{"formula": "Y₃TeO₇", "sg": "Cmcm, orthorhombic", "xc": "r2SCAN", "4d-projected local density of states at the Fermi level per eV per yttrium atom": 0.037, "5s-projected local density of states at the Fermi level per eV per tellurium atom": 0.47, "5p-projected local density of states at the Fermi level per eV per tellurium atom": 0.033, "2p-projected local density of states at the Fermi level per eV per oxygen atom": 0.13}